Computed values

| Formula | System | Functional | Remark | Result |
|---|---|---|---|---|
| Al at the Σ5 symmetric tilt grain boundary with [001] tilt axis and (210) GB plane in bcc Mo | one solute atom per 0.89 nm² | GGA-PBEsol | the same calculation in r2SCAN missed its lab check | segregation energy from a substitutional site in bulk Mo (negative if bound) (most stable site) -0.19 eV |
| In at the Mo/α-Al2O3 coincidence phase boundary, (110) plane of Mo against the Al-terminated (0001) plane of α-Al2O3 | one solute atom per 0.77 nm², matched at 11:4 surface cells, rotated by 7.1°, Al2O3 strained by 2.4% and -3.9% | r²SCAN | not checked against measurements; an idealized interface, with no sites tried inside the Al2O3; the cell's two interfaces act on each other across the thin layer | segregation energy from a substitutional site in bulk Mo (negative if bound) (most stable site) -1.20 eV |
| Cu at the Mo/TiN coincidence phase boundary, (110) plane of Mo against the Ti-terminated (111) plane of TiN | one solute atom per 0.98 nm², matched at 14:13 surface cells, rotated by 0.8°, TiN strained by 0.2% and -2.7% | r²SCAN | not checked against measurements; an idealized interface, with no sites tried inside the TiN | segregation energy from a substitutional site in bulk Mo (negative if bound) (most stable site) -0.37 eV |
| W at the coincidence interface of Mo(110) with N-terminated wurtzite AlN(000-1) | substituting on the most compressed Mo site, one solute atom per 0.84 nm², matched at 6:5 surface cells, rotated by 19.5°, AlN strained by 1.4% and -0.6% | r²SCAN | not checked against measurements; an idealized interface, with no sites tried inside the AlN | segregation energy from a substitutional site in bulk Mo (negative if bound) 0.34 eV |